First-principles data

According to r2SCAN, ordered Ga0.5Al0.5Se0.5S0.5 (space group #186) has a volume of 24 Å³/atom.
According to r²SCAN+rVV10, AuGaTe2 (gold gallium telluride) (space group #115) has a formation energy of -0.2 eV/atom.
According to r2SCAN, Be6BCl3F12 (space group #166) has a volume of 16 Å³/atom.
At the r²SCAN+rVV10 level, the (0001) face of InTa3Se6 (indium tantalum selenide) (space group #189) shows a surface energy of 0.2 J/m2.
At the r²SCAN+rVV10 level, ZrGeTe (space group #129) (without spin polarization) shows a formation energy of -0.9 eV/atom.
According to r2SCAN, the (0001) face of Pd-Au-Zn-Al compound Pd3Au3Zn2Al4 (space group #164) has a surface energy of 1.2 J/m2.
At the r2SCAN level, NbMoAs2S4 (space group #14) shows a bulk modulus of 36 GPa.
At the PBEsol level, the Ba-La-Cu-Au compound BaLa3Cu20Au4 (space group #6) shows a shear modulus of 30 GPa and a Young's modulus of 83 GPa.
At the r2SCAN level, the Ta-Co-Be compound Ta6Co8Be15 (space group #225) shows a magnetic moment of 0.0 μB/atom.
At the r2SCAN level, double perovskite La2MgSnO6 shows a shear modulus of 79 GPa and a Young's modulus of 202 GPa.
According to r2SCAN, CsScZr2N4 (cesium scandium zirconium nitride) (space group #166) has a volume of 15 Å³/atom.
According to HSE06, NaMg2GaTe4 (sodium magnesium gallium telluride) (space group #82) has a calculated band gap of 2.2 eV.
According to r2SCAN, Nd7ThRu8O24 (neodymium thorium ruthenium oxide) (space group #25) has a formation energy of -2.4 eV/atom.
According to PBEsol, Ta14Nb4W6GeS3 (space group #99) has a magnetic moment of 0.0 μB/atom.
At the r²SCANh level, In8Ga24BiP31 (indium gallium bismuth phosphide) (space group #160) shows a calculated band gap of 1.9 eV.
At the r²SCAN+rVV10 level, Na2SiTeO6 (space group #146) shows a volume of 11 Å³/atom.